According to PET-OMAD-S (machine-learned potential), TaBaS3 (space group P6_3/mmc, #194) has an elastic constant C44 of 4.68 GPa and a Poisson's ratio (Hill average) of 0.364.
According to r2SCAN meta-GGA, AlIn5P6 (space group P-4m2, #115) has a calculated band gap of 1.45 eV.
At the LAK level, ZrCo6Ge3Si3 (space group P-6m2) (remark: doubtful: it includes the strain energy of another functional's geometry) shows a formation energy of -0.15 eV per atom.
At the r2SCAN meta-GGA level, Hf5SiN8 (space group F-43m, #216) shows a density of 9.977 g/cm³, a mean distance to the nearest neighbour of 2.000 Å, a lattice constant a of 8.825 Å and a mean distance from the Hf site to its first shell of neighbours of 2.166 Å.
At the DFT (PBE) level, SnNi3 (space group R-3m, #166) (constrained to the Ni3Fe lattice) shows a density of states within about 0.2 eV of the Fermi level of 1.259 states/eV per atom, a mean Fermi velocity of 2.288 10⁵ m/s, a spin polarisation near the Fermi level of -46.03 % and a largest spin moment on one atom of 0.456 μB.
At the r2SCAN meta-GGA level, Li7Fe4VO12 (space group C2) shows a largest spin moment on one atom of 4.060 μB.
According to PET-OMat-S (machine-learned potential), HfTi6N7 (space group I4/mmm) (-2% biaxial strain in the (001) plane) has an energy relative to the unstrained cell of 16.04 meV/atom and a mean in-plane stress, positive in tension of -13.56 GPa.
According to DFT (PBE), ordered Sc0.5Al0.5N (space group P4/mmm, #123) (biaxial ε∥ = -2%, (001) plane) has a lowest optical phonon at the zone centre (negative if imaginary) of -117.1 cm⁻¹.
According to DFT (PBE), a 2D slab of tantalum(IV) sulfide (TaS2) (in-plane strain: +2%, biaxial) has a work function of 5.05 eV.
According to HSE06@PBE, Na5H7Se4O18 (space group P-1, #2) ((010) in-plane biaxial strain of +2.4%, no out-of-plane cell relaxation) has a calculated band gap of 5.61 eV.
According to PET-OMat-S (machine-learned potential), SbTaC2 (space group P6_3mc, #186) (remark: without LO-TO splitting) has a highest zone-center phonon frequency of 709 cm⁻¹.
According to MACE-MPA-0 (machine-learned potential), Pt5InAs (space group P4/mmm) (+3% biaxial strain in the (100) plane) has an energy relative to the unstrained cell of 14.94 meV/atom and a mean in-plane stress, positive in tension of 4.399 GPa.
At the DFT (PBE) level, willemite-II Si3N4 (space group I-43d) (+1% biaxial strain in the (111) plane) shows a lattice constant a of 6.523 Å, a density of 3.358 g/cm³, a mean distance to the nearest neighbour of 1.761 Å, a shortest distance from N to its first shell of neighbours of 1.760 Å, a longest distance from N to its first shell of neighbours of 1.770 Å and a strain normal to the (111) plane of -0.408 %. Experiment gives unstrained Si3N4 (phase not stated) a density of 3.184 g/cm³.
According to DFT-LDA, half-Heusler CoNbSb has a mean Fermi velocity of 2.130 10⁵ m/s.
At the PBE+U level, rhombohedral BFO ((0001) in-plane biaxial strain of +1.5%, no out-of-plane cell relaxation) shows a largest spin moment on one atom of 4.136 μB. Experimentally, unstrained BiFeO3 (perovskite, R3c) has an ordered moment of 3.7 μB (for Fe, neutron diffraction).
At the HSE06 hybrid DFT level, ZnNiO2 (space group P1, #1) shows a calculated band gap of 2.33 eV.
According to r2SCAN meta-GGA, SnCdLa2 (space group Amm2, #38) (remark: doubtful: it includes the strain energy of another functional's geometry) has a formation energy of -0.65 eV per atom.
According to DFT (PBE), ordered CuCoAs0.5Sb0.5 (space group P4mm, #99) has a density of 8.389 g/cm³, a mean distance to the nearest neighbour of 2.478 Å, a lattice constant a of 3.865 Å, a lattice constant c of 5.853 Å and a mean distance from the Co site to its 12 nearest neighbours of 2.606 Å.
At the AM05 level, ordered Mg0.5Cd0.25Zn0.25O (space group Pm, #6) ([001]–[010] shear strain: +2.25%) shows a calculated band gap of 1.18 eV.
At the DFT (PBE) level, ordered Sc0.5In0.5N (space group R-3m, #166) shows a formation energy of -0.76 eV per atom.
At the DFT (PBE) level, a 2D slab of arsenic(III) telluride (As2Te3) (in-plane strain: +4.8%, biaxial) shows a calculated band gap of 0.36 eV.
According to DFT (PBE), ordered AlTa0.5Nb0.5O4 (space group Imm2, #44) has a calculated band gap of 2.29 eV.
According to rigid-ion Morse (force field), ordered Sn0.5Ge0.5O2 (space group Cmmm, #65) (uniaxially strained by +0.75% along [010]) (remark: without LO-TO splitting) has a highest zone-center phonon frequency of 909 cm⁻¹.
At the DFT (PBEsol) level, AuCuSn2 (space group P-3m1) (+3% uniaxial strain along [1-100], other dimensions held) shows a density of states within about 0.2 eV of the Fermi level of 0.331 states/eV per atom, an energy relative to the unstrained cell of 5.872 meV/atom and a uniaxial stress, positive in tension of 3.275 GPa.